Calculated properties

## orthorhombic vanadium(III) oxyfluoride (100) surface [Pnma], 10.5 Å film
DFT-LDA results
largest atomic spin magnetic moment: 1.928 μB

## tetragonal Ba1 Ge1 Li2 O4 (100) surface [I-42m], 13.4 Å film
SevenNet-0 (machine-learned potential) results
surface energy γ: 0.76 J m⁻²

## tetragonal Al1 Hf1 In1 Zr1 [P4mm], Sn atom occupying an In lattice site, 1 in 8
DFT (r2SCAN) results
electronic DOS in a window of about ±0.4 eV centered on the Fermi energy: 0.602 states/eV per atom

## TiTaRu2 [Cmmm], V substituting for Ti (site 2 of 2), 1 in 6
hybrid DFT (HSE06) results
remark: doubtful: it includes the strain energy of another functional's geometry
substitution energy: 1.71 eV

## BiScTe3 [R3m], sheet, 1 layer
DFT-LDA results
remark: doubtful
ionization potential (IP): 5.33 eV

## orthorhombic Bi2 Cl2 S1 Se1 [Pmc21]
HSE06@PBE results
calculated band-gap energy: 2.49 eV

## Ti4Cu2O [Fd-3m]
HISS results
largest atomic spin magnetic moment: 0.563 μB

## cubic Al5 S8 (001) surface [F-43m], 9.8 Å film
r²SCAN+D3(BJ)-ATM results
surface energy γ: 0.29 J m⁻²

## monoclinic C5 Hf1 Nb2 Ta2 [C2/m], neutral interstitial C, 30-atom cell, from the pure elements
DFT (r2SCAN) results
formation enthalpy: 5.04 eV

## cubic Ag2 La1 Y1 [Fm-3m], Pt atom occupying an Ag lattice site, 1 in 16
PET-OMat-S (machine-learned potential) results
substitution energy: -1.78 eV

## tetragonal In1 Se4 Y5 (001) surface [I4/m], 8.7 Å film
DFT (r2SCAN) results
E_vac − E_F: 3.03 eV

## ThSi2-type yttrium disilicide, K atom occupying an Y lattice site, 25% K
hybrid DFT (HSE06) results
electronic DOS in a window of about ±0.4 eV centered on the Fermi energy: 0.297 states/eV per atom

## monoclinic C4 Nb3 Ta5 [Cm], neutral Ta vacancy (site 2 of 5), 36-atom cell, from the pure elements
PET-OMat-S (machine-learned potential) results
formation enthalpy: 4.33 eV

## HfAs [Cmcm], (001) surface, 10.9 Å film
DFT (r2SCAN) results
electronic DOS in a window of about ±0.2 eV centered on the Fermi energy: 0.445 states/eV per atom

## V3Al [P4/mmm], (110) surface, 10.8 Å film
PET-OMat-S (machine-learned potential) results
surface energy γ: 2.37 J m⁻²

## orthorhombic copper metasilicate [Pmma], Ti atom occupying a Si lattice site, 12.5% Ti
r²SCAN+D3(BJ) results
remark: not the ground state
total magnetic moment per cell: 8 μB
largest atomic spin magnetic moment: 0.721 μB

## trigonal mercuric bromide [P-3m1], neutral Cu interstitial defect, 27-atom cell, Br-rich
rev-vdW-DF2 results
formation enthalpy: 0.83 eV

## 4M-yttrium fluoroselenide, Sb atom occupying a Se lattice site (site 4 of 4), 1 in 16
hybrid DFT (HSE06) results
total magnetic moment per cell: 1 μB
largest atomic spin magnetic moment: 0.440 μB

## orthorhombic Ge1 Ir1 [Pnma]
DFT (PBEsol) results
electronic DOS in a window of about ±0.2 eV centered on the Fermi energy: 0.580 states/eV per atom

## Zn6AgTi7O21 [P1], middle pair
MACE-MPA-0+D3(BJ) (machine-learned potential) results
E(pair) − E(isolated defects): 0.201 eV

## Ag3In [Pmmn], (100) surface, 7.1 Å film
DFT (PBEsol) results
surface energy γ: 0.88 J m⁻²

## tetragonal Ge1 Si1 Ta4 (101) surface [P4/mcc], 5.9 Å film
rev-vdW-DF2 results
calculated band-gap energy: 0.00 eV

## monoclinic Bi1 F5 Ni1 [C2/c], Sn atom occupying a Bi lattice site, 1 in 4
hybrid DFT (HSE06) results
remark: not the ground state; doubtful: it includes the strain energy of another functional's geometry
substitution energy: 0.94 eV

## tetragonal Co1 Cu2 Zr1 [I4/mmm]
BEEF-vdW results
electronic DOS in a window of about ±0.4 eV centered on the Fermi energy: 0.362 states/eV per atom